Calculated properties

formula & space group & case & method & remark & formation energy from the elements [eV atom⁻¹] & experiment \\
\hline
Nb2Co3Sn & P63/mmc & - & r2SCAN & - & 0.02 & - \\
Ge1 Si3 Ti1 Zr1 & C2, no. 5 & - & WC & doubtful: it includes the strain energy of another functional's geometry & -0.58 & - \\
Ag1 Au7 Cd2 & Cm, no. 8 & - & PET-MAD-S 1.6 (machine-learned potential) & - & -0.12 & - \\
ordered Ag$_2$Te$_{0.5}$S$_{2.5}$ & I4/m, no. 87 & - & BEEF-vdW & doubtful: it includes the strain energy of another functional's geometry & 0.00 & - \\
Ir2 Ti3 Zn3 & P$\bar{6}$2m, no. 189 & - & r2SCAN & - & -0.57 & - \\
irarsite (IrAsS) & P2$_1$3, no. 198 & - & rSCAN & doubtful: it includes the strain energy of another functional's geometry & -0.70 & - \\
Ag2 As1 Ba2 Sb1 & P$\bar{6}$m2, no. 187 & - & HSE06 & doubtful: it includes the strain energy of another functional's geometry & -0.92 & - \\
Al3 B4 N7 & R3m, no. 160 & - & PET-OMat-S (machine-learned potential) & - & -0.98 & - \\
wolframite-type gallium tantalate & P2/c, no. 13 & - & LDA & doubtful: it includes the strain energy of another functional's geometry & -2.79 & - \\
Al3 Cu1 Ti2 & P6$_3$/mmc, no. 194 & - & r2SCAN & - & -0.45 & - \\
Rh2 Ta1 & Cmmm, no. 65 & - & optB88-vdW & - & -0.59 & - \\
Al1 C2 Hf4 Se1 & P$\bar{6}$m2, no. 187 & - & r2SCAN & - & -1.05 & - \\
Ge1 Se1 Te3 Zr1 & Cmc2$_1$, no. 36 & freestanding sheet, 1 layer & r²SCAN+D3(BJ)-ATM & doubtful: it includes the strain energy of another functional's geometry & -0.64 & - \\
Si1 Ta3 & I$\bar{4}$, no. 82 & - & r²SCAN+SOC & doubtful: it includes the strain energy of another functional's geometry & -0.47 & Si1 Ta3 (P42/n): formation enthalpy = -154 kJ/mol, or -0.399 eV/atom (298 K) \\
Ga1 In1 Se1 Te1 & P6$_3$mc, no. 186 & - & r²SCAN+D3(BJ) & - & -0.54 & - \\
MgZnTe2 & Pm & - & PET-OMat-S+D3(BJ) (machine-learned potential) & - & -0.58 & - \\
bismuth niobate & I4$_1$/a, no. 88 & - & SevenNet-0 (machine-learned potential) & - & -2.09 & - \\
Se3 Te5 V9 & P1, no. 1 & - & BEEF-vdW & doubtful: it includes the strain energy of another functional's geometry & -0.37 & - \\
Cl1 I1 Zr1 & C2/m, no. 12 & freestanding sheet, 1 layer & PET-OMAD-S+D3(BJ) (machine-learned potential) & - & -1.44 & - \\
S2 Se2 Ta1 W1 & Cm, no. 8 & - & optB88-vdW & doubtful: it includes the strain energy of another functional's geometry & -0.90 & - \\
As1 Ga3 In2 P4 & Cm, no. 8 & - & r2SCAN & - & -0.43 & - \\
Mg5Ag4Cu & P4/mmm & - & PBEsol & - & -0.21 & - \\
Ni1 Rh8 & I4/mmm, no. 139 & - & PBEsol & - & 0.03 & - \\
Zr8Au & I4/mmm & - & MACE-MPA-0 (machine-learned potential) & doubtful: it relaxed to a cell whose proportions differ from the given one's by over 8% & -0.10 & - \\